At the r²SCAN+rVV10 level, a Mn_Nb center in Nb2C in P-3m1 (1 out of 18) (remark: doubtful) shows a net spin moment of the cell of 2.607 μB.

According to SevenNet-0 (machine-learned potential), CoAuCu4Sn6 in C2/m (remark: without LO-TO splitting) has a top optical phonon of 212 cm-1.

According to TASK, Na2PdNiO4 in P2/m has a density of states within about 0.4 eV of the Fermi level of 0.207 states/eV per atom, a spin polarisation near the Fermi level of -7.05 % and a largest spin moment on one atom of 1.665 μB.

According to DFT-PBEsol, a Se_O center (site 2 of 3) in UCd2O5 in C2/c (1 out of 20) has a calculated widest gap near the Fermi level of 1.321 eV and a calculated gap between filled and empty levels of 1.321 eV.